An O self-interstitial (O<sub>i</sub>) in ordered Hf<sub>0.5</sub>Zr<sub>0.5</sub>O<sub>2</sub> [Pc] (total spin moment of 0 μB in the +2 charge state and 1 μB in the +1 charge state, with a metastable structure in the +2 charge state) was studied in DD-r²SCAN (remark: one charge is never the lowest (negative U); such values missed their lab check), where its photon energy of vertical emission on electron capture at charge +2, if radiative equals 1.40 eV. O-site Se (SeO) in m-zirconium dioxide (O site surrounded by 3 Zr atoms averaging 2.09 Å away, m<sub>tot</sub>(q = +2) = 0 μB, m<sub>tot</sub>(q = +1) = 1 μB, q = +2 not in its ground-state configuration) was studied in HISS (remark: it has rearranged away from the named sites; one charge is never the lowest (negative U); such values missed their lab check), where its photon energy of vertical emission on electron capture at charge +2, if radiative equals 0.77 eV and its vertical photoionization energy for electron emission from charge state +1 equals 5.07 eV. The As-Cl pair (As<sub>Si</sub>–Cl<sub>i</sub>) in diamond cubic silicon [Fd-3m] (total spin moment of 1 μB in the +1 charge state and 0 μB in the 0 charge state, with a metastable structure in the 0 charge state) was studied in DFT (r2SCAN) (remark: one charge is never the lowest (negative U); such energies were too low in their lab check), where its photon energy of vertical emission on electron capture at charge +1, if radiative equals 0.07 eV, its vertical photoionization energy for electron emission from charge state 0 equals 0.49 eV, its photon energy of vertical emission on hole capture at charge 0, if radiative equals 0.28 eV and its E<sub>abs</sub> for hole photoemission to the valence band from q = +1 (vertical) equals 0.70 eV.